Calculated properties

β-phase Ga2O3 (010) facet with a hydroxyl layer of 5.8 terminally bound and 5.8 bridge-bonded OH per nm², C atom (in C9H17N2Zr; bonded to 3 H and N; one of 4 alike) of the adsorbed product of the step O-H* + ZrCp(NMe2)3 → O-Zr(C5H5)(NMe2)2* + HNMe2, θ = 0.73 nm⁻² by HSE06 ΔSCF on r2SCAN+rVV10 geometries (remark: not checked against measurements; the product may have lower forms) -> shift in C 1s binding energy from that of C bonded to 3 H and N in tris(dimethylamido)cyclopentadienylzirconium vapour -0.44 eV
Ru(0001) (clean surface), C atom (bonded to H and 2 C, and to Ru of the surface) of intact adsorbed 2,2,6,6-tetramethyl-3,5-heptanedione (enol), θ = 0.63 nm⁻² by PBEsol ΔSCF on r2SCAN+rVV10 geometries (remark: not checked against measurements) -> core-level C 1s binding-energy shift (relative to C bonded to H and 2 C in gaseous Hthd, after adding the adsorbate-free surface's work function) -0.32 eV
α-cristobalite SiO2(101) with 4.9 single silanols per nm², C atom (in C8H21HfN2S; bonded to 2 H, N and C; one of 4 alike) of the adsorbed product of the step O-Hf(NEt2)3* + H2S → O-Hf(NEt2)2(SH)* + HNEt2 (earlier: Hf(NEt2)4 binds at O-H and loses NEt2 as HNEt2), coverage 0.61 per nm² by r2SCAN ΔSCF on r2SCAN+rVV10 geometries (remark: not checked against measurements; the product may have lower forms) -> core-level C 1s binding-energy shift (relative to C bonded to 2 H, N and C in gaseous Hf(NEt2)4, a mean over 8 such atoms) -0.18 eV, initial-state part of the C 1s shift (relative to C bonded to 2 H, N and C in gaseous Hf(NEt2)4, a mean over 8 such atoms) 0.32 eV, final-state (screening) part of the C 1s shift (relative to C bonded to 2 H, N and C in gaseous Hf(NEt2)4, a mean over 8 such atoms) -0.50 eV
clean h-La2O3(0001) surface, C atom (bonded to O and 2 C, and to O of the surface) of intact adsorbed acetylacetone (enol), θ = 0.83 nm⁻² by r2SCAN ΔSCF on r2SCAN+rVV10 geometries (remark: not checked against measurements; at best metastable, as a reacted form is lower; a little less sure, as it converged slowly) -> C 1s core-level shift relative to C bonded to O and 2 C in gas-phase Hacac (heavy-atom neighbors at 1.31, 1.38 and 1.49 Å) -0.59 eV, final-state (screening) part of the C 1s shift (relative to C bonded to O and 2 C in gaseous Hacac, 1.31, 1.38 and 1.49 Å from its heavy neighbours) -1.05 eV
Mo(110) (clean surface), C atom (bonded to 2 H and 2 C; C-C 1.53 to 1.54 Å) of intact adsorbed BuPO3H2, θ = 0.65 nm⁻² by RPBE ΔSCF on r2SCAN+rVV10 geometries (remark: not checked against measurements) -> core-level C 1s binding-energy shift (relative to C bonded to 2 H and 2 C in gaseous BuPO3H2, 1.52 and 1.53 Å from its heavy neighbours, after adding the adsorbate-free surface's work function) -0.38 eV
Cu(100) (clean surface), C atom (bonded to H, 2 C and Ru; one of 4 alike) of intact adsorbed Ru(EtCp)2, θ = 0.99 nm⁻² by RPBE ΔSCF on r2SCAN+rVV10 geometries (remark: not checked against measurements; partly dissociated, with a bond stretched by over 18%; a charge-transfer final state, so the main line may lie higher) -> core-level C 1s binding-energy shift (relative to C bonded to H, 2 C and Ru in gaseous Ru(EtCp)2, a mean over 4 such atoms, after adding the adsorbate-free surface's work function) -0.54 eV
hydroxylated α-Al2O3(0001) termination with 15.3 μ-OH/nm², C atom (in a molecule with no bond to the surface; bonded to 2 H, C and Ru; one of 2 alike) of intact adsorbed tricarbonyl(2,3-dimethylbutadiene)ruthenium, θ = 0.73 nm⁻² by r2SCAN ΔSCF on r2SCAN+rVV10 geometries (remark: not checked against measurements) -> core-level C 1s binding-energy shift (relative to C bonded to 2 H, C and Ru in gaseous Ru(dmbd)(CO)3) -1.32 eV, initial-state part of the C 1s shift (relative to C bonded to 2 H, C and Ru in gaseous Ru(dmbd)(CO)3) -0.56 eV, final-state (screening) part of the C 1s shift (relative to C bonded to 2 H, C and Ru in gaseous Ru(dmbd)(CO)3) -0.76 eV
SiO2/4H-SiC structure with polar interfaces, C atom (bonded to 4 Si at 1.79 to 1.86 Å; 2.5 Å from the defect's centre; 1.6 Å into the 4H-SiC from the interface at the Si face (0001) of 4H-SiC) at a C dangling bond (backed by three Si, a C adatom over a second-layer C) with N in place of the C (charge -1; spin moment 1 μB; 0.3 Å into the amorphous SiO2 from the interface at the Si face (0001) of 4H-SiC) in a stack by HSE06 ΔSCF (remark: atoms' shifts narrowly missed their lab check; one small model of the interface; the mean of any spin-split line; its carriers may lie in a trap of the stack's own; atoms move off their sites) -> C 1s binding energy shift with respect to the same atom without the defect 0.09 eV
bare monoclinic ZrO2(-111), C atom (in C3H7O; bonded to 3 H and C; one of 2 alike) of reacted Ti(OiPr)4 (split into C9H21O3Ti (on O and Zr) and C3H7O (on Zr)), coverage 0.56 per nm² by r2SCAN ΔSCF on r2SCAN+rVV10 geometries (remark: not checked against measurements; other products may be lower) -> core-level C 1s binding-energy shift (relative to C bonded to 3 H and C in gaseous Ti(OiPr)4) -0.70 eV, initial-state part of the C 1s shift (relative to C bonded to 3 H and C in gaseous Ti(OiPr)4) 0.25 eV, final-state (screening) part of the C 1s shift (relative to C bonded to 3 H and C in gaseous Ti(OiPr)4) -0.95 eV
bare (0001) face of beta-Si3N4, C atom (bonded to 3 H and C; 3.3 Å above the adsorbate-free surface's top heavy atom; one of 5 alike) of intact adsorbed SiH2(NHtBu)2, θ = 0.67 nm⁻² by HSE06 ΔSCF on r2SCAN+rVV10 geometries (remark: not checked against measurements; the surface is metastable, as it has a lower form; partly dissociated, with a bond stretched by over 18%; at best metastable, as a reacted form is lower) -> core-level C 1s binding-energy shift (relative to C bonded to 3 H and C in gaseous SiH2(NHtBu)2) 0.39 eV
bare (10-10) face of AlN, C atom (bonded to 2 C and F) of intact adsorbed hexafluorobutadiene, θ = 1.08 nm⁻² by PBEsol ΔSCF on r2SCAN+rVV10 geometries (remark: not checked against measurements; at best metastable, as a reacted form is lower; less sure, as electrons probably drifted into a level that the hole pulls down) -> C 1s core-level shift (CLS) vs. C bonded to 2 C and F in gas-phase C4F6 -1.93 eV
hydroxylated monoclinic HfO2(-111), with 2.3 terminal OH and 2.3 bridging OH per nm², C atom (in C4H13HfN2; bonded to 3 H and N; one of 4 alike) of the adsorbed product of the step O-Hf(NMe2)3* → O-HfH(NMe2)2* + MeN=CH2 (earlier: Hf(NMe2)4 binds at O-H and loses NMe2 as HNMe2), coverage 0.76 per nm² by PBEsol ΔSCF on r2SCAN+rVV10 geometries (remark: not checked against measurements; the product may have lower forms) -> C 1s core-level shift (CLS) vs. C bonded to 3 H and N in gas-phase TDMAH, averaged over 8 such atoms -0.27 eV
Si(100)-(2×1):F with F–Si–Si–F dimers, C atom (in C2H5; bonded to 3 H and C) of reacted AlEt3 (split into C4H10AlF (with F from the slab, on F) and C2H5 (on Si)), θ = 0.85 nm⁻² by r2SCAN ΔSCF on r2SCAN+rVV10 geometries (remark: not checked against measurements; other products may be lower) -> EB(C 1s) − EB(C 1s of C bonded to 3 H and C in gaseous AlEt3) 0.00 eV, initial-state contribution to the C 1s core-level shift relative to C bonded to 3 H and C in gaseous AlEt3 1.48 eV, final-state relaxation contribution to the C 1s core-level binding-energy shift vs. gaseous AlEt3 (C bonded to 3 H and C) -1.48 eV
Rh(111) (clean surface), C atom (bonded to 3 H and C; one of 2 alike) of intact adsorbed iPrOH, θ = 1.01 nm⁻² by PBEsol ΔSCF on r2SCAN+rVV10 geometries (remark: not checked against measurements) -> core-level C 1s binding-energy shift (relative to C bonded to 3 H and C in gaseous iPrOH, a mean over 2 such atoms, after adding the adsorbate-free surface's work function) -1.00 eV
bare Ta(110), C atom (in C8H13Pt; bonded to H and 2 C, and to 2 Ta of the surface) of reacted Pt(MeCp)Me3 (split into C8H13Pt (on Ta) and CH3 (on Ta)), coverage 0.81 per nm² by r2SCAN ΔSCF on r2SCAN+rVV10 geometries (remark: not checked against measurements; other products may be lower) -> core-level C 1s binding-energy shift (relative to C bonded to H, 2 C and Pt in gaseous Pt(MeCp)Me3, C-C 1.43 Å, C-Pt 2.33 Å, after adding the adsorbate-free surface's work function) -1.09 eV, initial-state part of the C 1s shift (relative to C bonded to H, 2 C and Pt in gaseous Pt(MeCp)Me3, C-C 1.43 Å, C-Pt 2.33 Å, after adding the adsorbate-free surface's work function) 1.35 eV, final-state (screening) part of the C 1s shift (relative to C bonded to H, 2 C and Pt in gaseous Pt(MeCp)Me3, C-C 1.43 Å, C-Pt 2.33 Å, after adding the adsorbate-free surface's work function) -2.44 eV
Ir(111) (clean surface), C atom (bonded to H and 2 C; one of 2 alike) of intact adsorbed (1,5-cyclooctadiene)(ethylcyclopentadienyl)iridium, θ = 0.63 nm⁻² by PBEsol ΔSCF on r2SCAN+rVV10 geometries (remark: not checked against measurements; partly dissociated, with a bond stretched by over 18%; a charge-transfer final state, so the main line may lie higher) -> core-level C 1s binding-energy shift (relative to C bonded to H, 2 C and Ir in gaseous Ir(EtCp)(cod), a mean over 2 such atoms, after adding the adsorbate-free surface's work function) -0.87 eV
bare NiSi(010), in the setting Pnma, whose b is the shortest axis, C atom (in CH3; bonded to 3 H, and to Si of the surface) of reacted Pt(MeCp)Me3 (split into C2H6Pt (on Ni and Si), C6H7 (on Ni and Si) and CH3 (on Si)), coverage 0.89 per nm² by r2SCAN ΔSCF on r2SCAN+rVV10 geometries (remark: not checked against measurements; the thin slab distorts; the surface is metastable, as it has a lower form; other products may be lower) -> C 1s XPS chemical shift vs. C bonded to 3 H and Pt in gas-phase (MeCp)PtMe3 (adsorbate-free surface work function added) -0.94 eV, initial-state part of the C 1s shift (relative to C bonded to 3 H and Pt in gaseous Pt(MeCp)Me3, after adding the adsorbate-free surface's work function) 0.81 eV, final-state (screening) part of the C 1s shift (relative to C bonded to 3 H and Pt in gaseous Pt(MeCp)Me3, after adding the adsorbate-free surface's work function) -1.75 eV
bare (100) face of TiN, C atom (in C4H10AlO; bonded to 3 H and C; one of 2 alike) of the adsorbed product of the step AlMe2(OiPr) → AlMe(OiPr)* + Me*, θ = 0.86 nm⁻² by PBEsol ΔSCF on r2SCAN+rVV10 geometries (remark: not checked against measurements; the program warned about the relaxation's electronic state; the product may have lower forms; the hole is probably overscreened in this small cell; a charge-transfer final state, so the main line may lie higher) -> core-level C 1s binding-energy shift (relative to C bonded to 3 H and C in gaseous AlMe2(OiPr), after adding the adsorbate-free surface's work function) -1.20 eV
bare anatase-phase TiO2 (101) substrate, C atom (bonded to 3 H and C) of intact adsorbed BuSH, θ = 0.86 nm⁻² by PBEsol ΔSCF on r2SCAN+rVV10 geometries (remark: not checked against measurements) -> core-level C 1s binding-energy shift (relative to C bonded to 3 H and C in gaseous BuSH) -0.61 eV
clean (001)-oriented C54 TiSi2 surface, C atom (bonded to 3 H and N; C-N 1.47 Å; one of 3 alike) of intact adsorbed W(NtBu)2(NMe2)2, θ = 0.64 nm⁻² by r2SCAN ΔSCF on r2SCAN+rVV10 geometries (remark: not checked against measurements; the thin slab distorts; the surface is metastable, as it has a lower form; partly dissociated, with a bond stretched by over 18%; a bond of the surface opens) -> core-level C 1s binding-energy shift (relative to C bonded to 3 H and N in gaseous W(NtBu)2(NMe2)2, after adding the adsorbate-free surface's work function) -1.93 eV, initial-state part of the C 1s shift (relative to C bonded to 3 H and N in gaseous W(NtBu)2(NMe2)2, after adding the adsorbate-free surface's work function) 0.18 eV, final-state (screening) part of the C 1s shift (relative to C bonded to 3 H and N in gaseous W(NtBu)2(NMe2)2, after adding the adsorbate-free surface's work function) -2.11 eV
4H-SiC (P63mc), vanadium (V, which isn't a vacancy) on Si's site, 4H polytype, charge +1, on the Si site with 4 C at 1.89 to 1.90 Å, atom: C with 1 V at 1.91 Å and 3 Si at 1.91 Å, 1.9 Å from the defect by r2SCAN ΔSCF (remark: such values missed their lab check) -> C 1s BE shift referenced to the same crystallographic site in the pristine host 0.47 eV, C 1s core-level binding energy shift relative to the average over C sites in the perfect crystal 0.45 eV, initial-state C 1s binding-energy shift with respect to the corresponding site in the pristine crystal 0.78 eV, final-state contribution to the C 1s core-level shift relative to the same site in the perfect crystal -0.31 eV
fluorinated wurtzite ZnO(10-10), with 11.9 F per nm², C atom (bonded to O and 2 C; one of 2 alike) of intact adsorbed acetylacetone (enol), coverage 0.75 per nm² by PBEsol ΔSCF on r2SCAN+rVV10 geometries (remark: not checked against measurements; the surface is metastable, as it has a lower form; at best metastable, as a reacted form is lower; a bond of the surface opens; less sure, as electrons probably drifted into a level that the hole pulls down) -> C 1s BE shift vs. C bound to O and 2 C in Hacac vapor, r(C–O) 1.25 Å, r(C–C) 1.43–1.50 Å 0.81 eV
bare Al(111), C atom (in C2H5; bonded to 2 H and C, and to Al of the surface; one of 2 alike) of the adsorbed product of the step ZnEt* → Zn* + Et* (earlier: ZnEt2 dissociates at its bond to Et), coverage 0.91 per nm² by PBEsol ΔSCF on r2SCAN+rVV10 geometries (remark: not checked against measurements; the product may have lower forms) -> ΔBE (C 1s, adsorbate-free surface WF added) vs. C bonded to 3 H and C in DEZn gas -2.91 eV
pristine am-InGaZnO4 surface, C atom (bonded to 3 H and N; one of 10 alike) of intact adsorbed Ta(NMe2)5, θ = 0.86 nm⁻² by HSE06 ΔSCF on r2SCAN+rVV10 geometries (remark: not checked against measurements; one small patch, and a learned potential made the glass; partly dissociated, with a bond stretched by over 18%; at best metastable, as a reacted form is lower; a bond of the surface opens) -> ΔBE(C 1s) referenced to C with 3 H neighbors and one N neighbor in gaseous Ta(NMe2)5 0.55 eV